Computed values

1. low-density amorphous InGaZnO$_4$ (5.53 g/cm³), In atom (with a share of the trapped electrons; neighbours O at 2.11, 2.25 and 2.32 Å; nearest metal Ga at 3.12 Å; 3.23 Å from the defect) at interstitial H (charge -1; as a hydroxyl; nearest metals Ga at 2.3 Å, Ga at 2.4 Å, Ga at 3.0 Å, Ga at 3.0 Å and Ga at 3.1 Å): r²SCAN (remark: such values missed their lab check, which had only other elements; a learned potential made the glass; metals trap two of the electrons, and in HSE06 such forms are almost never as stable as charge +1; includes a lasting rearrangement of the glass) quadrupole coupling C_Q of ¹¹⁵In 210 MHz, field-gradient asymmetry η 0.75